1. the aqueous cleavage of the Si-C bond of Si(OSiH3)2(OH)-CH3 (a cluster model of a low-k organosilicate) by F⁻ with NH4⁺, 3 further explicit waters, etchant at 1 mol/L, its parts already together, direct path with no adduct: ωB97M-V/SMD//B3LYP-D4 (remark: this method missed its lab check) Gibbs energy barrier at 25 °C (largest rise from the reactants or any minimum reached first) 175.6 kJ/mol, log10 of the Eyring rate per bond in s⁻¹ (25 °C, 1 mol/L of preassociated etchant) -18.0
2. wet chemical oxidation of the Ga-As bond in GaAs (cluster model Ga(OH)2(H2O)-AsH2) by aqueous Br2, extra explicit H2O: 3, etchant: 1 mol/L, reaction type: multistep oxidation: LC-ωPBE-D3(BJ)/SMD//B3LYP-D4 (remark: this method missed its lab check; rough, as its top isn't a saddle; the metal has fewer neighbors than in many solids, so may react far more easily than its film; the metal may hold too few waters; ωB97M-V's barriers on metals are below measured ones) Gibbs energy barrier at 25 °C (largest rise from the reactants or any minimum reached first) 18.2 kJ/mol, log10 of the Eyring rate per bond in s⁻¹ (25 °C, 1 mol/L of etchant) 9.6
3. aqueous oxidation of the Si-As bond of SiH2(OH)-AsH2 (a cluster model of arsenic-doped silicon) by ClO⁻, one-step oxidation, [etchant] = 1 M, 3 extra explicit H2O: ωB97M-V/SMD//B3LYP-D4 (remark: this method missed its lab check; only the oxidant's O transfer was searched, and its Cl transfer may be much faster) Gibbs energy barrier at 25 °C (largest rise from the reactants or any minimum reached first) 35.5 kJ/mol, log10 of the Eyring rate per bond in s⁻¹ (25 °C, 1 mol/L of etchant) 6.6, log10 of the second-order Eyring rate constant per bond in L mol⁻¹ s⁻¹ (25 °C, dilute limit) 6.6
4. aqueous Mo-O scission with H3PO4 as the etching species (MoO2(OH)-OMoO2OH cluster for MoO3), extra explicit waters: 3, etchant: 1 M, path: new group binds to the metal first: PBE0-D3(BJ)/SMD//B3LYP-D4 (remark: this method missed its lab check; the metal has fewer neighbors than in many solids, so may react far more easily than its film; the metal may hold too few waters; ωB97M-V's barriers on metals are below measured ones; forms with a further bridge, which can be much lower, were left out) Gibbs energy barrier at 25 °C (largest rise from the reactants or any minimum reached first) 36.0 kJ/mol, log10 of the Eyring rate per bond in s⁻¹ (25 °C, 1 mol/L of etchant) 6.5
5. H2PO4⁻-induced splitting of the Si–N bond of the water-solvated silicon nitride cluster Si(NH2)2(OH)-N(SiH3)2, associative pathway, 3 additional explicit waters, etchant concentration 1 mol/L: ωB97M-V/SMD//B3LYP-D4 (remark: this method missed its lab check; ωB97M-V's Si-N barriers are far below those from measured etch rates) Gibbs energy barrier at 25 °C (largest rise from the reactants or any minimum reached first) 34.4 kJ/mol, log10 of the Eyring rate per bond in s⁻¹ (25 °C, 1 mol/L of etchant) 6.8, log10 of the second-order Eyring rate constant per bond in L mol⁻¹ s⁻¹ (25 °C, dilute limit) 6.8
6. the aqueous cleavage of the Sn-O bond of Sn(OH)3-OSn(OH)3 (a cluster model of SnO2) by HF, 6 further explicit waters, etchant at 1 mol/L, a path on which the metal first binds the new group: PBE0-D3(BJ)/SMD//B3LYP-D4 (remark: this method missed its lab check; the vibrations don't confirm a saddle; the metal has fewer neighbors than in many solids, so may react far more easily than its film; the metal may hold too few waters; ωB97M-V's barriers on metals are below measured ones; forms with a further bridge, which can be much lower, were left out) Gibbs energy barrier at 25 °C (largest rise from the reactants or any minimum reached first) 48.8 kJ/mol, log10 of the Eyring rate per bond in s⁻¹ (25 °C, 1 mol/L of etchant) 4.2
7. aqueous cleavage of the Ti-N bond of Ti(OOH)(OH)2-NHTi(OH)3 (a cluster model of titanium nitride in peroxide) by H2O2 (keeping its O-O bond), extra explicit waters: 3, etchant: 1 M, path: new group binds to the metal first: r2SCAN-D4/SMD//B3LYP-D4 (remark: this method missed its lab check; the vibrations don't confirm a saddle; the metal has fewer neighbors than in many solids, so may react far more easily than its film; the metal may hold too few waters; ωB97M-V's barriers on metals are below measured ones; forms with a further bridge, which can be much lower, were left out) Gibbs energy barrier at 25 °C (largest rise from the reactants or any minimum reached first) 39.8 kJ/mol, log10 of the Eyring rate per bond in s⁻¹ (25 °C, 1 mol/L of etchant) 5.8
8. cleavage of the Si–N bond of the silicon nitride cluster model SiF3-NHSiH3 by H3PO4 in aqueous solution, associative path, 1 extra explicit water, 1 M etchant: r2SCAN-D4/SMD//B3LYP-D4 (remark: this method missed its lab check; ωB97M-V's Si-N barriers are far below those from measured etch rates) Gibbs energy barrier at 25 °C (largest rise from the reactants or any minimum reached first) 47.6 kJ/mol, log10 of the Eyring rate per bond in s⁻¹ (25 °C, 1 mol/L of etchant) 4.4
9. HF2⁻-induced rupture of the Ge–Ge bond in the model germanium cluster Ge(OH)3-GeH3 in water with NH4⁺ present, with 3 extra water molecules treated explicitly, 1 mol L⁻¹ preassembled etchant, via an associative pathway: ωB97M-V/SMD//B3LYP-D4 (remark: this method missed its lab check; ωB97M-V's barriers for Ge and SiGe are far above those from measured etch rates) Gibbs energy barrier at 25 °C (largest rise from the reactants or any minimum reached first) 148.1 kJ/mol, log10 of the Eyring rate per bond in s⁻¹ (25 °C, 1 mol/L of preassociated etchant) -13.2
10. aqueous cleavage of the Si-O bond of Si(OH)3-OAl(OH)3⁻ (a cluster model of a silicate of Al) by HF with H3O⁺, associative alternative to the most favorable pathway found, 1 M etchant as a preformed complex, 3 added explicit waters: LC-ωPBE-D3(BJ)/SMD//B3LYP-D4 (remark: this method missed its lab check; the metal has fewer neighbors than in many solids, so may react far more easily than its film; the metal may hold too few waters; forms with a further bridge, which can be much lower, were left out) Gibbs energy barrier at 25 °C (largest rise from the reactants or any minimum reached first) 52.9 kJ/mol
11. oxidation of the Si–Ge bond in the SiGe cluster model SiF3-Ge(GeH3)3 by HO2⁻ in water, extra explicit H2O: 3, etchant: 1 mol/L, reaction type: multistep oxidation: r2SCAN-D4/SMD//B3LYP-D4 (remark: this method missed its lab check; another path, with a much lower barrier, may be taken instead; ωB97M-V's barriers for Ge and SiGe are far above those from measured etch rates) Gibbs energy barrier at 25 °C (largest rise from the reactants or any minimum reached first) 23.3 kJ/mol, log10 of the Eyring rate per bond in s⁻¹ (25 °C, 1 mol/L of etchant) 8.7
12. HF2⁻-induced splitting of Zr(OH)3-OZr(OH)3 (ZrO2 model cluster) at its Zr–O bond under aqueous conditions, with 6 more explicit water molecules and 1 mol dm⁻³ etchant, entering group attaches to the metal first, not the most favourable route found: ωB97M-V/SMD//B3LYP-D4 (remark: this method missed its lab check; the metal has fewer neighbors than in many solids, so may react far more easily than its film; the metal may hold too few waters; ωB97M-V's barriers on metals are below measured ones; forms with a further bridge, which can be much lower, were left out) Gibbs energy barrier at 25 °C (largest rise from the reactants or any minimum reached first) 60.3 kJ/mol
13. F⁻-mediated scission of Si-N in SiF2-NH of ring SiF2NH(SiH2NH) (cluster model for silicon nitride) in water, associative pathway, 3 additional explicit waters, etchant concentration 1 mol/L: ωB97M-V/SMD//B3LYP-D4 (remark: this method missed its lab check; ωB97M-V's Si-N barriers are far below those from measured etch rates) Gibbs energy barrier at 25 °C (largest rise from the reactants or any minimum reached first) 31.5 kJ/mol, log10 of the Eyring rate per bond in s⁻¹ (25 °C, 1 mol/L of etchant) 7.3, log10 of the second-order Eyring rate constant per bond in L mol⁻¹ s⁻¹ (25 °C, dilute limit) 7.3
14. the aqueous oxidation of the Si-Si bond of SiH3-SiH3 (a cluster model of silicon) by HO2⁻, 6 further explicit waters, etchant at 1 mol/L, multistep oxidation: ωB97M-V/SMD//B3LYP-D4 (remark: this method missed its lab check) Gibbs energy barrier at 25 °C (largest rise from the reactants or any minimum reached first) 63.7 kJ/mol, log10 of the Eyring rate per bond in s⁻¹ (25 °C, 1 mol/L of etchant) 1.6, log10 of the second-order Eyring rate constant per bond in L mol⁻¹ s⁻¹ (25 °C, dilute limit) 1.6
15. wet-etch step in which aqueous HF2⁻ breaks the In-O bond of In(OH)2(H2O)-OZn(OH)(H2O)2 (cluster model of an IGZO- or ITO-type oxide of In, Ga, Zn or Sn), with 3 more explicit water molecules and 1 mol dm⁻³ etchant, entering group attaches to the metal first, not the most favourable route found: ωB97M-V/SMD//B3LYP-D4 (remark: this method missed its lab check; the metal has fewer neighbors than in many solids, so may react far more easily than its film; the metal may hold too few waters; ωB97M-V's barriers on metals are below measured ones; forms with a further bridge, which can be much lower, were left out) Gibbs energy barrier at 25 °C (largest rise from the reactants or any minimum reached first) 35.1 kJ/mol
16. the aqueous cleavage of the Ti-O bond of Ti(OH)2F-OTi(OH)3 (a cluster model of TiO2) by HCl, 3 further explicit waters, etchant at 1 mol/L, its parts already together, an alternative to the lowest path found, a path on which the metal first binds the new group: PBE0-D3(BJ)/SMD//B3LYP-D4 (remark: this method missed its lab check; the metal has fewer neighbors than in many solids, so may react far more easily than its film; the metal may hold too few waters; ωB97M-V's barriers on metals are below measured ones; forms with a further bridge, which can be much lower, were left out) Gibbs energy barrier at 25 °C (largest rise from the reactants or any minimum reached first) 50.1 kJ/mol
17. Si–O bond hydrolysis of Si(OH)2F-OH in water, associative pathway in pure water, 3 extra explicit H2O: PBE0-D3(BJ)/SMD//B3LYP-D4 (remark: this method missed its lab check) Gibbs energy barrier at 25 °C (largest rise from the reactants or any minimum reached first) 52.6 kJ/mol, log10 of the Eyring rate per bond in s⁻¹ (25 °C, in pure water) 3.6
18. H3PO4-assisted hydrolysis of the Si–N bond of SiF2-NH in the SiF2NH(SiH2NH) ring (a silicon nitride cluster model) in aqueous solution, 3 additional explicit water molecules, 1 M etchant, associative pathway, not the lowest path found: ωB97M-V/C-PCM//B3LYP-D4 (remark: this method missed its lab check; ωB97M-V's Si-N barriers are far below those from measured etch rates) Gibbs energy barrier at 25 °C (largest rise from the reactants or any minimum reached first) 82.5 kJ/mol
19. aqueous Zr(OH)3-OZr(OH)3 + F⁻ reaction (Zr–O cleavage, ZrO2 cluster model), extra explicit waters: 3, etchant: 1 M, path: new group binds to the metal first: ωB97M-V/SMD//B3LYP-D4 (remark: this method missed its lab check; the metal has fewer neighbors than in many solids, so may react far more easily than its film; the metal may hold too few waters; ωB97M-V's barriers on metals are below measured ones; forms with a further bridge, which can be much lower, were left out) Gibbs energy barrier at 25 °C (largest rise from the reactants or any minimum reached first) 53.6 kJ/mol
20. the aqueous cleavage of the Si-N bond of Si(NH2)2F-N(SiH3)2 (a cluster model of silicon nitride) by OH⁻ with N(CH3)4⁺, 3 further explicit waters, etchant at 1 mol/L, its parts already together, associative path: ωB97M-V/C-PCM//B3LYP-D4 (remark: this method missed its lab check; ωB97M-V's Si-N barriers are far below those from measured etch rates) Gibbs energy barrier at 25 °C (largest rise from the reactants or any minimum reached first) 57.9 kJ/mol, log10 of the Eyring rate per bond in s⁻¹ (25 °C, 1 mol/L of preassociated etchant) 2.6
21. aqueous cleavage of the Ge-Ge bond of GeH3-GeH3 (a cluster model of germanium) by acid hydrolysis with H3O⁺, reactants plus 3 explicit H2O, etchant conc. 1 M, direct non-adduct route: PBE0-D3(BJ)/SMD//B3LYP-D4 (remark: this method missed its lab check; ωB97M-V's barriers for Ge and SiGe are far above those from measured etch rates) Gibbs energy barrier at 25 °C (largest rise from the reactants or any minimum reached first) 187.9 kJ/mol, log10 of the Eyring rate per bond in s⁻¹ (25 °C, 1 mol/L of etchant) -20.1
22. the aqueous cleavage of the Si-N bond of Si(OH)3-NH2 (a cluster model of silicon nitride) by NH3, 3 further explicit waters, etchant at 1 mol/L, associative path: ωB97M-V/C-PCM//B3LYP-D4 (remark: this method missed its lab check; ωB97M-V's Si-N barriers are far below those from measured etch rates) Gibbs energy barrier at 25 °C (largest rise from the reactants or any minimum reached first) 59.2 kJ/mol, log10 of the Eyring rate per bond in s⁻¹ (25 °C, 1 mol/L of etchant) 2.4
23. cleavage of Ge–O in Ge(GeH3)(OH)2–OGeH3 by HCl (aq.), native Ge oxide cluster model, with 3 extra water molecules treated explicitly, 1 mol L⁻¹ preassembled etchant, via an associative pathway: ωB97M-V/SMD//B3LYP-D4 (remark: this method missed its lab check) Gibbs energy barrier at 25 °C (largest rise from the reactants or any minimum reached first) 17.5 kJ/mol, log10 of the Eyring rate per bond in s⁻¹ (25 °C, 1 mol/L of preassociated etchant) 9.7
24. the aqueous oxidation of the Si-Si bond of SiH(SiH3)2-SiH3 (a cluster model of silicon) by H2O2, 4 further explicit waters, etchant at 1 mol/L, an alternative to the lowest path found, one-step oxidation: ωB97M-V/SMD//B3LYP-D4 (remark: this method missed its lab check) Gibbs energy barrier at 25 °C (largest rise from the reactants or any minimum reached first) 136.1 kJ/mol